α-HGaO2; PBEsol; theoretical energy band gap 3.59 eV [experiment: HGaO2 (α, Pnma): optical gap 5.27 eV (direct allowed transition, sol-gel dip-coated film on quartz, UV-VIS absorption)]